First-principles data

* biaxially strained H-covered Si(001)-(2×1), ε = +3.0%, neutral N atom on Si's site, surface supercell of 2.51 nm²: rev-vdW-DF2//r2SCAN+rVV10 (remark: r2SCAN+rVV10 missed its lab check; includes a rearrangement of the surface; the dopant has lost some of that site's bonds) segregation energy from layer 9 to layer 2, negative if favorable -0.98 eV, energy change on moving the atom from the ninth to the third layer, between dimer rows 0.27 eV, segregation energy from layer 9 to layer 6, negative if favorable -0.13 eV